PdSiGe2P2 [P1] | hybrid DFT (HSE06) | formation energy referenced to the P1 phases of PdSi<sub>3</sub>P<sub>2</sub> and PdGe<sub>3</sub>P<sub>2</sub>: 12.92 meV/atom